DFT results

trigonal YCa2O3 (P-3m1, #164) | GGA-PBEsol | elastic constant C33 237.7 GPa | elastic constant C44 95.87 GPa | Poisson's ratio (Hill average) 0.225 | longitudinal speed of sound in a polycrystal 7.466 km/s | transverse speed of sound in a polycrystal 4.449 km/s | elastic Debye temperature 616.6 K